compound	space group	system	method	remark	result
Mo5Ta3	P4/mmm, no. 123	-	AM05	-	enthalpy of formation -0.18 eV/atom
Lu2Ac2Te5S	Cm, no. 8	(010) biaxial strain, ε = -0.8%	optB86b-vdW	doubtful: the gap is so narrow that the bands may be crossed or inverted	calculated smallest direct gap 0.683 eV
Zr2C (dizirconium carbide)	P-31m, no. 162	-	r²SCAN	-	mean atomic volume 17.0 Å^3/atom
NbHf2N2	R3m, no. 160	-	M11-L	-	calculated energy gap 0.00 eV
CuHg2GaTe4	I-42m	-	LDA	-	mean atomic volume 30.0 Å^3/atom
VTaLa2O8	I-4m2, no. 119	-	SCAN	doubtful	direction-averaged hole mass mh (harmonic mean) 4.678 m_0
ZnCdMgSe3	P1, no. 1	-	WC	doubtful: it includes the strain energy of another functional's geometry	energy relative to the composition-weighted average of Mg2ZnSe3 and Cd2ZnSe3 in their Cc forms 0.253 meV atom⁻¹
TaHfB2	Amm2, no. 38	-	HSE06	-	calculated energy gap 0.00 eV